Simulation summary

With r²SCAN, we obtain for Nb6Ba4O13 (I4/mmm, no. 139) a bulk modulus B_0 of 159 GPa.
Calculations on Cs3Ga13As10 (R-3) with PBEsol yield a bulk modulus B_0 of 50 GPa.